With rev-vdW-DF2, we obtain for the CH(SiI3)CHCHCHCH ring adsorbed on Si/Ti-terminated Ti5Si3(0001) (remark: the program warned about an electronic state; some starts fell apart, so it may be short-lived) a r_max(C–C), adsorbate-internal bonds of 1.53 Å.